{"compound": "bare Mo(110) surface", "system": "C atom (bonded to N and 3 C; one of 2 alike) of intact adsorbed W(NtBu)2(NMe2)2, surface coverage 0.65 nm⁻²", "method": "PBEsol ΔSCF on r2SCAN+rVV10 geometries", "remark": "its lab check passed, but had no case like this; partly dissociated, with a bond stretched by over 18%; at best metastable, as a reacted form is lower", "C 1s BE (vs. EF, one-point calibration to experiment) [eV]": 286.01}
{"compound": "wurtzite AlN", "space_group": "P6₃mc, No. 186", "system": "nearest-neighbor Hᵢ–Zr(Al) pair, charge 0, atom: N with 3 Al at 1.86 to 1.91 Å and 1 Zr at 2.05 Å, 2.1 Å from the defect", "method": "HSE06 ΔSCF on r2SCAN geometries", "remark": "such values missed their lab check", "N 1s binding energy shift with respect to the pristine bulk [eV]": -0.24}
{"compound": "baddeleyite-type HfO₂", "system": "nearest-neighbor In(Hf)–C(O) pair, lowest-energy configuration for each charge state", "method": "r2SCAN", "remark": "not checked against measurements", "relaxation volume ΔV_rel of the 0 charge state [Å3]": 8.1}
{"compound": "one bromine atom incorporated on the silicon sublattice of CoSi₂ at 3.8 Å below the Co/Si-terminated (110) face", "method": "rev-vdW-DF2", "remark": "this method missed its lab check on pure metals", "substitutional formation energy E_f (μ_Br from gaseous HBr minus 1/2 H₂, μ_Si from bulk solid Si) [eV]": 3.12}
{"compound": "InGaZnO₄ (amorphous, quench rate = 3 K/ps)", "system": "O atom (bonded to 2 Ga and 1 Zn; 2.61 Å from the defect) at an O vacancy holding one H (charge -1; as H on metal; the missing O was bonded to 2 Ga and 2 Zn; nearest metals Ga at 1.6 Å, Zn at 1.7 Å, Zn at 2.0 Å, Ga at 2.5 Å and Zn at 3.4 Å)", "method": "r2SCAN", "remark": "such values missed their lab check; a learned potential made the glass; it may ionize in a larger cell; metals trap two of the electrons, and in HSE06 such forms are almost never as stable as charge +1", "¹⁷O quadrupolar coupling constant C_Q [MHz]": 3.83, "EFG tensor asymmetry": 0.14}
{"compound": "PtF₆ + H₂O₂ → Pt(OOH)F₅ + HF (gas-phase protonolysis)", "method": "transition-state theory with Eckart tunneling on PBE0-D3(BJ)//ωB97X-D3(BJ)", "remark": "the same calculation in ωB97M-V missed its lab check on rates; in ωB97M-V at 300 °C it's limited by collisions, so only an upper bound; overstated, as the saddle lies below the reactants; strong spin-orbit coupling is left out", "decadic logarithm of the reaction rate constant in cm³ per molecule per second at 100 °C in the high-pressure limit": -9.4, "decadic logarithm of the reaction rate constant in cm³ per molecule per second at 200 °C in the high-pressure limit": -9.3, "decadic logarithm of the reaction rate constant in cm³ per molecule per second at 300 °C in the high-pressure limit": -9.3, "decadic logarithm of the reaction rate constant in cm³ per molecule per second at 400 °C in the high-pressure limit": -9.3}
{"compound": "bare (110) surface of RuAl", "system": "ordered monolayer of the alcohol C10H5F17O (R-OH → RO* + ½ H2, R = 1H,1H,2H,2H-perfluorodecyl)", "method": "r2SCAN+rVV10 on rev-vdW-DF2 geometries", "remark": "this kind of calculation missed its lab check; r2SCAN+rVV10's magnetism here may be an artefact", "most stable coverage by energy per molecule (among 2.28, 2.66 and 3.19) [molecules/nm²]": 3.19}
{"compound": "reaction NiCp(NO)* → Ni(NO)* + (Cp)* on Al/Ni-terminated NiAl(110) precovered with 4.3 C2H5 per nm²", "system": "simulation cell of 0.94 nm² in the surface plane", "method": "harmonic transition-state theory on optB88-vdW//rev-vdW-DF2", "remark": "the same calculation in rev-vdW-DF2 missed its lab check on clean surfaces' barriers; the layer rearranges into a higher form than its reference, and a lower one may exist; a lower path may have been missed; only an estimate, as no saddle converged; may be too fast, as any rise to the separated fragments isn't counted", "decadic logarithm of the forward rate coefficient in s⁻¹ at 200 °C": -8.0, "decadic logarithm of the forward rate coefficient in s⁻¹ at 300 °C": -4.1, "decadic logarithm of the forward rate coefficient in s⁻¹ at 400 °C": -1.3, "log10 of the reactive sticking coefficient at 300 °C, neglecting site blocking by the layer": -8.2}
{"compound": "gaseous Ir(hfac)(CO)", "system": "name: carbonyl(hexafluoroacetylacetonato)iridium", "method": "G0W0@ωB97X-D3(BJ)//ωB97X-D3(BJ)", "remark": "not checked against measurements", "electron binding energy of occupied level 31, numbered downward from the highest with degenerate levels taken together [eV]": 34.6, "electron binding energy of occupied level 32, numbered downward from the highest with degenerate levels taken together [eV]": 38.6}
{"compound": "Ni₃Si", "space_group": "Pm3̄m, No. 221", "system": "migration of the Cu interstitial", "method": "r2SCAN", "remark": "not checked against measurements", "Em in the (100) plane [eV]": 0.41, "migration barrier in all three dimensions [eV]": 1.28, "solution energy at the highest saddle point, relative to bulk Cu [eV]": 4.48, "true interstitial energy above the ground-state configuration on a host lattice site [eV]": 0.28, "activation energy for migration as a true interstitial, with no stop on a host atom's site [eV]": 1.06}
{"compound": "iron–oxygen vacancy pair (Fe on the Ti site) located at the 180° (110) domain boundary in tetragonal PbTiO₃", "system": "clamped in a and b to SrTiO₃, in the +1 charge state, at (0.5, 0.5, 0.5) and (0.5, 0.5, 0) of the paraelectric parent's unit cell, with 91 Å² of domain wall per defect", "method": "r2SCAN+rVV10", "remark": "not checked against measurements; the wall slides freely from some places; uncorrected for its images' field, which can attract the wall", "overall barrier to wall passage through the defect, lower-barrier direction [eV]": 0.522, "overall DW propagation barrier across the defect site (harder direction) [eV]": 0.839}
{"compound": "O vacancy with added F near the interface of orthorhombic Hf₀.₅Zr₀.₅O₂(100) on amorphous SiO₂", "system": "in orthorhombic Hf₀.₅Zr₀.₅O₂, 5.9 Å from interface 1", "method": "r2SCAN", "remark": "one site in one model; shallow levels aren't counted", "lowest-energy charge state with the Fermi level at the valence-band maximum of orthorhombic Hf₀.₅Zr₀.₅O₂ [e]": 1, "lowest-energy charge state with the Fermi level at the conduction-band minimum of orthorhombic Hf₀.₅Zr₀.₅O₂ [e]": 0.00}
{"compound": "wet-etch step in which HCl in water breaks the Ga-P bond of the GaP cluster model GaCl₂(H₂O)-PH₂", "system": "3 extra explicit H2O, [preassociated etchant] = 1 M, via initial coordination of the entering group to the metal", "method": "ωB97M-V/SMD//B3LYP-D4", "remark": "this method missed its lab check; includes the metal's uptake of water; the metal may hold too few waters", "G_rel(INT1), separated-reactant reference, intact bond and no new group other than water on the metal, 25 °C [kJ/mol]": -10.2}
{"compound": "α-In₂Se₃-type monolayer AlInTe₃ (Te-Al-Te-In-Te, bottom to top)", "system": "polar initial geometry, 4-coordinated metal lower and 6-coordinated metal upper, then relaxed", "method": "LDA", "remark": "not checked against measurements; another form is lower than the polar one", "VBM relative to the vacuum level above [eV]": -5.481, "E_CBM w.r.t. the vacuum above the top surface [eV]": -4.955}
{"compound": "V_O–H complex near the a-HfO₂/1L-MoS₂ interface", "system": "depth in a-HfO₂ = 1.1 Å, relative to interface 1", "method": "r2SCAN+rVV10", "remark": "one site in one model; one charge is only metastable; the passivant doesn't stay bonded at the defect; includes a wider rearrangement of the stack; the same calculation in HSE06 missed its lab check", "thermodynamic charge transition level ε(+3/+2) relative to the valence band maximum of monolayer MoS₂ [eV]": 5.39, "thermodynamic charge transition level ε(+3/+1) relative to the valence band maximum of monolayer MoS₂ [eV]": 1.96, "thermodynamic charge transition level ε(+2/+1) relative to the valence band maximum of monolayer MoS₂ [eV]": -1.46}
{"compound": "bare Pd(111) surface", "system": "Ga atom (in CH3Ga; bonded to C, and to 3 Pd of the surface) of reacted GaMe3 (split into CH3Ga (on Pd) and 2 × CH3 (on Pd)), surface coverage 0.95 nm⁻²", "method": "PBEsol ΔSCF on r2SCAN+rVV10 geometries", "remark": "its lab check passed, but had no case like this; its calibration, in a metal, may not carry over; other products may be lower", "Ga 2p3/2 BE (vs. EF, one-point calibration to experiment) [eV]": 1116.19}
{"compound": "WC", "space_group": "P-6m2", "system": "interstitial S, another low site, S takes a site of C and pushes that atom out, S next to 6 W and 9 C, host C displaced off the lattice sites, 0.05 Å from the nearest ideal C site", "method": "r2SCAN", "remark": "rough, from a coarse k-mesh", "defect relaxation volume [Å3]": 16.5}
{"compound": "amorphous Ga-Zn-O with Ga:Zn = 5:1", "system": "O atom (of a hydroxyl; neighbours Ga at 1.89 Å (which has 5 O), Ga at 1.90 Å (5 O); H at 1.004 Å; 1.0 Å from the defect) at interstitial H (charge +1; as a hydroxyl; nearest metals Zn at 2.4 Å, Ga at 2.6 Å, Ga at 2.6 Å, Zn at 2.8 Å and Zn at 2.8 Å), broadened by 1 eV, energy scale aligned to the experimental peak of ZnO", "method": "r2SCAN with a full core hole", "remark": "not checked against measurements; a learned potential made the glass", "oxygen K-edge photoabsorption cross section at peak 1 of 3 [Mb]": 0.94, "oxygen K-edge photoabsorption cross section at peak 2 of 3 [Mb]": 1.28, "maximum cross-section of the 3rd of 3 peaks in the O K-edge absorption spectrum [Mb]": 0.79}
{"compound": "α-Al₂O₃", "system": "nearest-neighbor F(O)–C(O) pair, charge 0, spin 1/2, about C1 symmetry, nucleus: F with 2 Al at 1.84 to 1.90 Å, part of the defect, 2.71 Å from the atom with the most spin", "method": "HSE06", "net spin within the atom's Voronoi cell [electrons]": 0.002}
{"compound": "amorphous Ga-Zn oxide (Ga:Zn = 1:5)", "system": "O atom (bonded to 1 Ga and 2 Zn; 3.50 Å from the defect) at an O vacancy (charge +2; the missing O was bonded to 2 Ga and 1 Zn; nearest metals Ga at 2.1 Å, Zn at 2.6 Å, Zn at 3.0 Å, Ga at 3.3 Å and Zn at 3.4 Å)", "method": "r2SCAN", "remark": "such values missed their lab check; a learned potential made the glass", "¹⁷O quadrupolar coupling constant C_Q [MHz]": 5.48, "EFG tensor asymmetry": 0.32}
{"compound": "body-centred cubic W(001) / O / body-centred cubic W(001) stack with O at 3.3 × 10¹⁴ cm⁻²", "system": "sequence from the lowest layer up, close-packed atomic rows parallel to each other", "method": "LAK + Landauer transport", "remark": "the same calculation in r2SCAN missed its lab check on sharp joins of pure metals; an idealized interface", "specific resistance [fΩ m²]": 0.589, "R̄ [%]": 31.4, "G/A (Landauer) [×10¹⁵ S/m²]": 0.5323}
{"compound": "In₂O₃ with an amorphous structure", "system": "O atom (bonded to 4 In; 2.82 Å from the defect) at an O vacancy with one H 2.8 Å away (charge -1; as H on metal; the missing O was bonded to 4 In; the metals nearest to the vacant site are In at 1.8 Å, In at 2.1 Å, In at 2.1 Å, In at 2.6 Å and In at 3.7 Å)", "method": "HSE06 on r2SCAN geometries", "remark": "such values missed their lab check; a learned potential made the glass; it may ionize in a larger cell; metals trap two of the electrons, and in HSE06 such forms are almost never as stable as charge +1", "¹⁷O quadrupolar coupling constant C_Q [MHz]": 2.01}
{"compound": "α-cristobalite SiO2(101) with 4.9 single silanols per nm²", "system": "band of the Si-O stretch of O bonded to Mo and Si (mixed with the Mo-O stretch of O bonded to Mo and Si; one mode per cell) at the reacting site after the step O-MoCl4* + H2O → O-MoCl3(OH)* + HCl (earlier: MoCl5 binds at O-H and loses Cl as HCl), 1.6 nm² cell", "method": "r2SCAN+rVV10", "remark": "such values missed their lab check in r2SCAN+rVV10; the product may have lower forms", "ν̃_harm [cm⁻¹]": 977, "harmonic frequency of the deuterated isotopologue (D replacing H) [cm⁻¹]": 981}
{"compound": "*SiBrN(CH₃)₂ → *N(CH₃)₂ + *SiBr on the Si-terminated (110) facet of Mo₅Si₃", "method": "rev-vdW-DF2", "d(N–Si) at the transition state for the bond being cleaved [Å]": 2.52, "magnitude of the TS imaginary frequency with the slab atoms held fixed [cm⁻¹]": 134, "net adsorbate charge at the transition state from Bader analysis [e]": -0.58, "E_ZPE(TS) − E_ZPE(IS) [eV]": -0.01}